Calculated properties

Compound & Space group & System & Functional & net spin magnetic moment per cell [μ_B] & Maximum spin magnetic moment on a single atom [μ_B] \\
\hline
alpha-alumina & R-3c & Au incorporated on the Al sublattice (Au_Al), 1 in 16 & PBEsol & 1.999 & 0.865 \\